First-principles data

Formula, Space group, System, Functional, Result, measured
Na2MgSiS4, C2, -, r²SCAN+rVV10, calculated bandgap 4.00 eV, -
Ge3As4, I-42m, -, optB86b-vdW, magnetic moment per atom 0.00 μB/atom, -
Y2CdH2, I4/mmm, -, DFT (PBEsol), V/N 16.7 A^3/atom, -
LiMgIrAl, F-43m, -, DFT (PBEsol), electrical resistivity of a square nanowire 8 nm wide at room temperature 19.5 μΩ cm, -
Rb4K6Tl5Cl15, C2/m, -, r²SCAN+rVV10, magnetic moment per atom 0.00 μB/atom, -
TmCo3B2, P6/mmm, -, "r²SCAN, quasi-harmonic to first order", direction-averaged linear expansion coefficient αL(300 K) computed with the r2SCAN functional 8.0 10⁻⁶/K; average linear thermal expansion coefficient from 300 to 1000 K calculated with r2SCAN 9.5 10⁻⁶/K; mode-averaged Grüneisen parameter at room temperature calculated with the r²SCAN functional 1.57; r2SCAN thermal pressure coefficient at room temperature 5.08 MPa/K, -
Na2Be3Al2F14, P-1, -, r²SCAN+rVV10, ΔHf -3.57 eV per atom, -
RbKPb2O3, R32, -, HSE06 hybrid DFT, calculated smallest valence-to-conduction band separation at the same k-point 2.60 eV, -
B2 MgTl, -, -, r²SCAN+rVV10, ΔHf -0.04 eV per atom, formation enthalpy = -12 kcal/mol (298 K)
Nb2CN, R-3m, -, r²SCAN with the coupling to phonons, electronic heat capacity coefficient γel (r2SCAN functional) 4.82 mJ/(mol K²), -
Ga2TeSe4, I4/m, -, "r²SCAN, of the electrons alone, at long wavelengths", birefringence Δn 0.510; optical refractive index 3.021, -
SrCaTe2O6, P-1, -, r2SCAN meta-GGA, high-frequency dielectric constant ε∞ (r2SCAN) 3.92, -
tungsten oxytribromide (WOBr3), Immm, -, "PBEsol, of the electrons alone, at long wavelengths", optical refractive index 2.567; birefringence Δn 0.841, -
Li2SiN2, I-42d, -, r2SCAN meta-GGA, decomposition energy (negative if stable) -51 meV atom⁻¹, -
Y3Cu3Sb4, I-43d, -, "r²SCAN, Reuss's bound at 300 K", r2SCAN Reuss-averaged bulk modulus at room temperature 77.8 GPa, -
MnSbO4, Cmmm, -, "r²SCAN+rVV10, averaged at 300 K", direction-averaged hole mass 4.05 m_e, -
Ni2PtSi, I4/mcm, -, anisotropic Eliashberg theory in PBEsol, Tc obtained by solving the anisotropic Eliashberg equations 0.0 K, -
YTh2Sb2Te, P3m1, -, "r²SCAN, from the optical spectrum", ħω_p (Drude) 4.29 eV, -
HfSb2O6, P3, -, r²SCAN+D4, V/N 13.6 A^3/atom, -
rhombohedral indium(III) oxide, -, -, HSE06 hybrid DFT, calculated smallest valence-to-conduction band separation at the same k-point 2.74 eV, "In2O3 (cubic, Ia-3): band gap = 2.8 eV"
Y5InGe2, Cmcm, -, r2SCAN meta-GGA, D_calc 5.50 g/cm3; decomposition energy (negative if stable) 10 meV atom⁻¹; cohesive energy 4.64 eV per atom; D(EF) 0.48 per eV per atom, -
germania (GeO2), P4_2/nmc, -, r²SCAN+rVV10, ΔHf -1.69 eV per atom, "GeO2 (phase not stated): formation enthalpy = -580 kJ/mol, or -2.004 eV/atom (298 K)"
RbHfSe2, R-3m, -, r²SCAN+rVV10, ΔHf -1.47 eV per atom, -
VNiSb, P63/mmc, no spin, r2SCAN meta-GGA, D_calc 8.76 g/cm3; cohesive energy 4.03 eV per atom; D(EF) 1.085 per eV per atom, -